Q: What does r2SCAN+rVV10 give for Mg3CdSe4 [P-43m]?
A: The rms displacement along one axis at 0 K (Mg) is 0.061 Å, the rms displacement along one axis at 0 K (Cd) is 0.047 Å and the rms displacement along one axis at 0 K (Se) is 0.047 Å.

Task: estimate the r2SCAN+rVV10 result for Sn2P2Se6 [P21/c].
Answer: rms displacement along one axis at 0 K (Sn) 0.052 Å, rms displacement along one axis at 0 K (P) 0.048 Å and rms displacement along one axis at 0 K (Se) 0.048 Å

Q: What does DFT (r2SCAN) give for Na2LiAlP2 [Cmce]?
A: The rms displacement along one axis at 0 K (Na) is 0.073 Å, the rms displacement along one axis at 0 K (Li) is 0.085 Å, the rms displacement along one axis at 0 K (Al) is 0.051 Å and the rms displacement along one axis at 0 K (P) is 0.052 Å.

Task: estimate the r2SCAN+U result for BaBi3Fe3TiO12 [R3].
Answer: rms displacement along one axis at 0 K (Ba) 0.034 Å, rms displacement along one axis at 0 K (Bi) 0.033 Å, rms displacement along one axis at 0 K (Fe) 0.039 Å, rms displacement along one axis at 0 K (Ti) 0.038 Å and rms displacement along one axis at 0 K (O) 0.058 Å

Task: estimate the DFT (r2SCAN) result for AlCr5Se8 [F-43m].
Answer: rms displacement along one axis at 0 K (Al) 0.051 Å, rms displacement along one axis at 0 K (Cr) 0.044 Å and rms displacement along one axis at 0 K (Se) 0.041 Å

Q: What does r2SCAN+U give for CoSnO3 [R-3]?
A: The rms displacement along one axis at 0 K (Co) is 0.040 Å, the rms displacement along one axis at 0 K (Sn) is 0.030 Å and the rms displacement along one axis at 0 K (O) is 0.053 Å.

Q: What does DFT (r2SCAN) give for L10 NiCu [P4/mmm]?
A: The rms displacement along one axis at 0 K (Ni) is 0.041 Å and the rms displacement along one axis at 0 K (Cu) is 0.039 Å.

Task: estimate the r2SCAN+rVV10 result for Rb2P3 [Fmmm].
Answer: rms displacement along one axis at 0 K (Rb) 0.055 Å and rms displacement along one axis at 0 K (P) 0.063 Å

Q: What does DFT (r2SCAN) give for Li2MgSi [P-43m]?
A: The rms displacement along one axis at 0 K (Li) is 0.099 Å, the rms displacement along one axis at 0 K (Mg) is 0.060 Å and the rms displacement along one axis at 0 K (Si) is 0.056 Å.

Task: estimate the DFT (r2SCAN) result for Ba3GaO4F [I4/mcm].
Answer: rms displacement along one axis at 0 K (Ba) 0.039 Å, rms displacement along one axis at 0 K (Ga) 0.038 Å, rms displacement along one axis at 0 K (O) 0.068 Å and rms displacement along one axis at 0 K (F) 0.069 Å

Task: estimate the DFT (r2SCAN) result for BaCu8P4 [I4/m].
Answer: rms displacement along one axis at 0 K (Ba) 0.042 Å, rms displacement along one axis at 0 K (Cu) 0.049 Å and rms displacement along one axis at 0 K (P) 0.049 Å

Q: What does DFT (r2SCAN) give for HoCoC2 [Amm2]?
A: The rms displacement along one axis at 0 K (Ho) is 0.031 Å, the rms displacement along one axis at 0 K (Co) is 0.037 Å and the rms displacement along one axis at 0 K (C) is 0.053 Å.

Q: What does DFT (r2SCAN) give for YAgSe2 [P-421m]?
A: The rms displacement along one axis at 0 K (Ag) is 0.052 Å, the rms displacement along one axis at 0 K (Y) is 0.042 Å and the rms displacement along one axis at 0 K (Se) is 0.044 Å.

Task: estimate the DFT (r2SCAN) result for InGaN2 [I-42d].
Answer: rms displacement along one axis at 0 K (In) 0.034 Å, rms displacement along one axis at 0 K (Ga) 0.036 Å and rms displacement along one axis at 0 K (N) 0.050 Å

Task: estimate the DFT (r2SCAN) result for Ru7B3 [P63mc].
Answer: rms displacement along one axis at 0 K (Ru) 0.033 Å and rms displacement along one axis at 0 K (B) 0.059 Å

Q: What does DFT (r2SCAN) give for ScGeNbO6 [P42nm]?
A: The rms displacement along one axis at 0 K (Sc) is 0.042 Å, the rms displacement along one axis at 0 K (Ge) is 0.034 Å, the rms displacement along one axis at 0 K (Nb) is 0.032 Å and the rms displacement along one axis at 0 K (O) is 0.053 Å.

Q: What does DFT (r2SCAN) give for C15 ZrMo2?
A: The rms displacement along one axis at 0 K (Zr) is 0.035 Å and the rms displacement along one axis at 0 K (Mo) is 0.033 Å.

Task: estimate the DFT (r2SCAN) result for SrLa2ZrO6 [R3].
Answer: rms displacement along one axis at 0 K (Sr) 0.039 Å, rms displacement along one axis at 0 K (La) 0.034 Å, rms displacement along one axis at 0 K (Zr) 0.034 Å and rms displacement along one axis at 0 K (O) 0.060 Å

Task: estimate the DFT (r2SCAN) result for Y3BiO3 [C2/m].
Answer: rms displacement along one axis at 0 K (Y) 0.038 Å, rms displacement along one axis at 0 K (Bi) 0.033 Å and rms displacement along one axis at 0 K (O) 0.059 Å

Task: estimate the r2SCAN+rVV10 result for CuHg2AlSe4 [I-4].
Answer: rms displacement along one axis at 0 K (Cu) 0.055 Å, rms displacement along one axis at 0 K (Hg) 0.047 Å, rms displacement along one axis at 0 K (Al) 0.053 Å and rms displacement along one axis at 0 K (Se) 0.044 Å

Task: estimate the DFT (r2SCAN) result for CuRhO2 [P63/mmc].
Answer: rms displacement along one axis at 0 K (Cu) 0.049 Å, rms displacement along one axis at 0 K (Rh) 0.029 Å and rms displacement along one axis at 0 K (O) 0.049 Å

Q: What does DFT (r2SCAN) give for Ba3Sc2O5Se [P4/mmm]?
A: The rms displacement along one axis at 0 K (Ba) is 0.037 Å, the rms displacement along one axis at 0 K (Sc) is 0.040 Å, the rms displacement along one axis at 0 K (O) is 0.062 Å and the rms displacement along one axis at 0 K (Se) is 0.048 Å.

Q: What does DFT (r2SCAN) give for Hf2(CN2)N2 [P-3m1]?
A: The rms displacement along one axis at 0 K (Hf) is 0.028 Å, the rms displacement along one axis at 0 K (C) is 0.058 Å and the rms displacement along one axis at 0 K (N) is 0.058 Å.

Task: estimate the DFT (r2SCAN) result for sternbergite (AgFe2S3).
Answer: rms displacement along one axis at 0 K (Ag) 0.054 Å, rms displacement along one axis at 0 K (Fe) 0.048 Å and rms displacement along one axis at 0 K (S) 0.055 Å